## a-Si₃N₄ with an areal density of 4.3 per nm² for NH₂ and 4.3 per nm² for NH, reaction N-H* + APTES → N-Si(OEt)2(C3H8N)* + EtOH (APTES = (3-aminopropyl)triethoxysilane), 1.16 nm² cell, gas at 10 Pa
transition-state theory on rev-vdW-DF2//r²SCAN+rVV10 results
remark: this method missed its lab check on sticking probabilities; a higher saddle may lie on the way; crowded by its periodic images; its edge-sharing tetrahedra may be unusually reactive; one patch of a glass that a learned potential made; the slab has a lower form; with estimated vibrations
log10 of the site-normalized net reaction rate in s⁻¹ at 150 °C, with competing channels neglected: -6.6
log10 of the site-normalized net reaction rate in s⁻¹ at 250 °C, with competing channels neglected: -6.2
log10 of the site-normalized net reaction rate in s⁻¹ at 350 °C, with competing channels neglected: -5.9
log10 of the site-normalized net reaction rate in s⁻¹ at 450 °C, with competing channels neglected: -5.7

## clean TiN(100) surface, reaction Mo(NtBu)2(NMe2)2 → Mo(NtBu)2(NMe2)* + NMe2* (Mo(NtBu)2(NMe2)2 = bis(tert-butylimido)bis(dimethylamido)molybdenum) at a full inhibitor layer of acetic acid (bound by AcOH → C2H3O2* + ½ H2; 5.6 per nm²), less one molecule per cell,, 1.78 nm² cell, gas at 10 Pa
transition-state theory on rev-vdW-DF2//r²SCAN+rVV10 results
remark: not checked against measurements; a structure isn't fully relaxed; from a constrained structure, not a true saddle; the product can fall back, so it assumes a further step that takes 1 s; with estimated vibrations
log10 of the site-normalized net reaction rate in s⁻¹ at 150 °C, with competing channels neglected: -23.8
log10 of the site-normalized net reaction rate in s⁻¹ at 250 °C, with competing channels neglected: -22.9
log10 of the site-normalized net reaction rate in s⁻¹ at 350 °C, with competing channels neglected: -22.3

## amorphous SiO₂ with 4.1 OH/nm², reaction C5H15N2Si* + H* → CH4 + C4H12N2Si* at a full inhibitor layer of tris(dimethylamino)(methyl)silane (bound by SiMe(NMe2)3 + H* → SiC5H15N2* + C2H7N; 1.4 per nm²), 1.45 nm² cell
transition-state theory on optB88-vdW//r²SCAN+rVV10 results
remark: r2SCAN+rVV10 missed its lab check on layers' densities and losses; one patch of a glass that a learned potential made; the saddle may be that of another motion; the slab has a lower form
log10 of the site-normalized net reaction rate in s⁻¹ at 150 °C, with competing channels neglected: -16.6
log10 of the site-normalized net reaction rate in s⁻¹ at 250 °C, with competing channels neglected: -10.7
log10 of the site-normalized net reaction rate in s⁻¹ at 350 °C, with competing channels neglected: -6.8
log10 of the site-normalized net reaction rate in s⁻¹ at 450 °C, with competing channels neglected: -3.9

## bare Ru(0001), reaction phenol → OPh* + H* (by O-H scission), 1.01 nm² cell, gas at 10 Pa
transition-state theory on optB88-vdW//r²SCAN+rVV10 results
remark: r2SCAN+rVV10 missed its lab check on sticking probabilities
log10 of the site-normalized net reaction rate in s⁻¹ at 150 °C, with competing channels neglected: 4.4
log10 of the site-normalized net reaction rate in s⁻¹ at 250 °C, with competing channels neglected: 4.4
log10 of the site-normalized net reaction rate in s⁻¹ at 350 °C, with competing channels neglected: 4.3
log10 of the site-normalized net reaction rate in s⁻¹ at 450 °C, with competing channels neglected: 4.3

## amorphous HfO2 with 6.7 OH per nm², reaction C5H9O2* + H* → tBuCOOH at a full inhibitor layer of pivalic acid (bound by tBuCOOH + OH* → C5H9O2* + H2O; 3.3 per nm²), 1.19 nm² cell
transition-state theory on ωB97M-V//r²SCAN+rVV10 results
remark: r2SCAN+rVV10 missed its lab check on layers' densities and losses; from a constrained structure, not a true saddle; one patch of a glass that a learned potential made; with estimated vibrations
log10 of the site-normalized net reaction rate in s⁻¹ at 150 °C, with competing channels neglected: -12.2
log10 of the site-normalized net reaction rate in s⁻¹ at 250 °C, with competing channels neglected: -6.3
log10 of the site-normalized net reaction rate in s⁻¹ at 350 °C, with competing channels neglected: -2.3
log10 of the site-normalized net reaction rate in s⁻¹ at 450 °C, with competing channels neglected: 0.5

## W(110) (clean surface), reaction TaCl5 → TaCl4* + Cl*, 1.13 nm² cell, gas at 10 Pa
transition-state theory on optB88-vdW//r²SCAN+rVV10 results
remark: r2SCAN+rVV10 missed its lab check on sticking probabilities; an upper limit; no saddle was found
log10 of the site-normalized net reaction rate in s⁻¹ at 150 °C, with competing channels neglected: 4.1
log10 of the site-normalized net reaction rate in s⁻¹ at 250 °C, with competing channels neglected: 4.1
log10 of the site-normalized net reaction rate in s⁻¹ at 350 °C, with competing channels neglected: 4.0
log10 of the site-normalized net reaction rate in s⁻¹ at 450 °C, with competing channels neglected: 4.0

## bare Cu(111), reaction [C4H9S]* + Hf(OiPr)4 → OiPr* + [C4H9S]Hf(OiPr)3* (Hf(OiPr)4 = tetraisopropoxohafnium) at a full inhibitor layer of butanethiol (bound by BuSH → C4H9S* + ½ H2; 6.1 per nm²), 1.48 nm² cell, gas at 10 Pa
transition-state theory on optB88-vdW//r²SCAN+rVV10 results
remark: not checked against measurements; a higher saddle may lie on the way; a product has no bond to the surface, and might desorb; a surface atom is drawn up, over an unknown barrier; an inhibitor lifts off the surface, over an unknown barrier; an unconfirmed saddle; the product can fall back, so it assumes a further step that takes 1 s; the separated products may be too high; with estimated vibrations
log10 of the site-normalized net reaction rate in s⁻¹ at 150 °C, with competing channels neglected: -33.2
log10 of the site-normalized net reaction rate in s⁻¹ at 250 °C, with competing channels neglected: -30.2
log10 of the site-normalized net reaction rate in s⁻¹ at 350 °C, with competing channels neglected: -28.1

## amorphous Al₂O₃ with 7.2 OH/nm², reaction [C6H5N]H* + MoCp2H2 → [C6H5N]MoH(C5H5)2* + H2 (MoCp2H2 = bis(cyclopentadienyl)dihydridomolybdenum) at a full inhibitor layer of aniline (bound by aniline + OH* → C6H6N* + H2O; 4.5 per nm²), 1.11 nm² cell, gas at 10 Pa
transition-state theory on HSE06-D3(BJ)//r²SCAN+rVV10 results
remark: not checked against measurements; from a constrained structure, not a true saddle; one patch of a glass that a learned potential made; the final products' energy is unknown; the slab has a lower form; with estimated vibrations
log10 of the site-normalized net reaction rate in s⁻¹ at 150 °C, with competing channels neglected: -73.0
log10 of the site-normalized net reaction rate in s⁻¹ at 250 °C, with competing channels neglected: -59.2
log10 of the site-normalized net reaction rate in s⁻¹ at 350 °C, with competing channels neglected: -49.9

## Co(0001) (clean surface), reaction [C4H7O]* + Ru(EtCp)2 → EtCp* + [C4H7O]Ru(EtCp)* (Ru(EtCp)2 = bis(ethylcyclopentadienyl)ruthenium) at a full inhibitor layer of butanal (bound by butanal → C4H7O* + ½ H2; 6.1 per nm²), less one molecule per cell,, 1.47 nm² cell, gas at 10 Pa
transition-state theory on rev-vdW-DF2//r²SCAN+rVV10 results
remark: not checked against measurements; a structure isn't fully relaxed; from a constrained structure, not a true saddle; the final products' energy is unknown; the reference layer relaxed to a lower form; with estimated vibrations
log10 of the site-normalized net reaction rate in s⁻¹ at 150 °C, with competing channels neglected: -68.9
log10 of the site-normalized net reaction rate in s⁻¹ at 250 °C, with competing channels neglected: -56.0
log10 of the site-normalized net reaction rate in s⁻¹ at 350 °C, with competing channels neglected: -47.2

## Mo(110) (clean surface), reaction MoCl5 → MoCl4* + Cl* at a full inhibitor layer of butyl(dimethylamino)dimethylsilane (bound by SiMe2(nBu)(NMe2) → SiC8H20N* + ½ H2; 2.0 per nm²), less one molecule per cell,, 1.54 nm² cell, gas at 10 Pa
transition-state theory on optB88-vdW//r²SCAN+rVV10 results
remark: not checked against measurements; from a constrained structure, not a true saddle; its electronic state is in doubt; other bonds change too; with estimated vibrations
log10 of the site-normalized net reaction rate in s⁻¹ at 250 °C, with competing channels neglected: 4.1
log10 of the site-normalized net reaction rate in s⁻¹ at 400 °C, with competing channels neglected: 4.1
log10 of the site-normalized net reaction rate in s⁻¹ at 550 °C, with competing channels neglected: 4.0